Computed values

HSE06 ΔSCF on r2SCAN+rVV10 geometries run on HfO2(001) (monoclinic, clean surface), surface Hf atom (bonded to 4 O, and to O of the adsorbate; 0.8 Å below the adsorbate-free surface's top heavy atom) beside reacted iPrOH (split into C3H7O (on Hf) and H (on O)), areal coverage of 0.95 per square nanometer (remark: its lab check passed, but had no case like this; the surface is metastable, as it has a lower form; other products may be lower; less sure for a transition metal in a compound) finished: core-level Hf 4f7/2 binding-energy shift (relative to the substrate's own line) = -0.35 eV